crystal, space group, theory, result
Cd5(BO3)3Cl, Cm, DFT (r2SCAN), d_NN(B–O) 1.38 Å; d_NN(Cd–O) 2.17 Å; d_NN(Cd–Cl) 2.57 Å
Zr3Nb2Ge3, P63/mcm, DFT (r2SCAN), 4p-projected electron count per Ge site in the occupied bands 3.0; normalized first moment of the occupied Ge 4p projected density of states about E_F -3.29 eV
Ba2SrTc2N6, C2/m, DFT (r2SCAN), m_e* 1.60 m₀
La3Ru2Cu4, C2/m, DFT (r2SCAN), Cu–Cu nearest-neighbor distance 2.41 Å; d_NN(Ru–Cu) 2.45 Å; d_NN(La–Ru) 3.06 Å; d_NN(La–Cu) 3.09 Å
C8H8O2S2, P-1, r2SCAN+rVV10, modulus of the sulfur nuclear quadrupole coupling e²Qq/h 30.0 MHz; highest zero-field quadrupole resonance frequency of the S nuclei 17.0 MHz
CsLiY2S4, Cmcm, r2SCAN+rVV10, mean Bader charge on cesium atoms 0.78 e; mean Bader charge on lithium atoms 0.87 e; mean Bader charge on yttrium atoms 2.04 e; mean Bader charge on sulfur atoms -1.43 e
La3ScAl2O9, P-3m1, DFT (r2SCAN), energy separation ΔE to the next valence band 0.00 eV
NbFe2B4, Immm, DFT (r2SCAN), incompressibility 243 GPa
YCu3Pt4O12, Im-3, DFT (r2SCAN), Curie temp. 63 K; T_MFA 89 K; Θ_CW 89 K; spin-wave bandwidth 106 meV
La3NiGa3, C2/m, DFT (r2SCAN), heat of formation -0.60 eV per atom
La5Ni2Sn, I4/mcm, DFT (r2SCAN), site-projected magnetic moment of Ni 0.07 Bohr magnetons
YMnZn11, C2/m, DFT (r2SCAN), EFG tensor eigenvalue V_zz for Y -3.70 ×10²¹ V/m²; Y quadrupolar asymmetry parameter η_Q 0.70; EFG tensor eigenvalue V_zz for Mn 1.25 ×10²¹ V/m²; Mn quadrupolar asymmetry parameter η_Q 0.98; modulus of the manganese nuclear quadrupole coupling e²Qq/h 9.94 MHz; highest zero-field quadrupole resonance frequency of the Mn nuclei 2.64 MHz